Compound & System & Functional & Remark & ¹⁷O quadrupole coupling constant (C_Q) [MHz] \\
\hline
amorphous InGaZnO4 of low density (4.75 g/cm³) & O atom (bonded to 2 Ga and 1 Zn; 3.62 Å from the defect) at interstitial H (charge -1; as a hydroxyl; nearest metals Zn at 2.6 Å, Zn at 2.6 Å, In at 2.7 Å, Ga at 2.8 Å and Ga at 3.1 Å) & HSE06 on r²SCAN geometries & such values missed their lab check; a learned potential made the glass; metals trap two of the electrons, and in HSE06 such forms are almost never as stable as charge +1 & 5.09 \\